DFT results

Q: What does r2SCAN meta-GGA give for a neutral Ga vacancy in Ti2Ga (space group I4/mmm) (27-atom cell, Ga-rich)?
A: The formation energy is 1.98 eV.

Q: What does PBEsol+D3(BJ) give for the neutral O vacancy (5-fold site) in K1 Li1 Mg1 O2 (space group C2/m, #12) (30 atoms per supercell, pure elements as reference) (remark: doubtful: it includes the strain energy of another functional's geometry)?
A: The formation energy is 6.61 eV.

Task: estimate the GGA-PBEsol result for the neutral N vacancy (site 4 of 5) in As1 Ga6 N5 (space group Cm, #8) (24 atoms per supercell, pure elements as reference).
Answer: formation energy 2.90 eV

Task: estimate the r2SCAN meta-GGA result for a neutral Cd-on-Sr antisite in As2 Cd1 Rb2 Sr1 (space group P-4m2, #115) (24 atoms per supercell, pure elements as reference).
Answer: formation energy 1.60 eV

Task: estimate the OFR2 result for the neutral Zr vacancy (next to 1 B and 5 N) in B1 N4 Zr5 (space group I4/m, #87) (30 atoms per supercell, pure elements as reference) (remark: doubtful: it includes the strain energy of another functional's geometry).
Answer: formation energy 4.39 eV

Task: estimate the PET-OMat-S (machine-learned potential) result for a neutral Mn-on-Te antisite in Mn1 Ni1 S1 Te1 (space group R3m, #160) (28 atoms per supercell, pure elements as reference) (remark: doubtful: it includes the strain energy of another functional's geometry).
Answer: formation energy 1.97 eV

Q: What does GGA-PBEsol give for a neutral Pt vacancy (site 2 of 3) in Sr2Pt4GaAl3 (space group P-4m2) (30-atom cell, from the pure elements)?
A: The formation energy is 1.82 eV.

Q: What does SevenNet-0 (machine-learned potential) give for a neutral Hf-on-Pd antisite (site 2 of 5) in Hf1 Mn1 Pd14 (space group P4/mmm, #123) (32 atoms per supercell, pure elements as reference)?
A: The formation energy is -3.36 eV.